{"compound": "Hg3GeSe4", "space_group": "C2", "method": "rVV10", "mean atomic volume [Å³ per atom]": 28.6}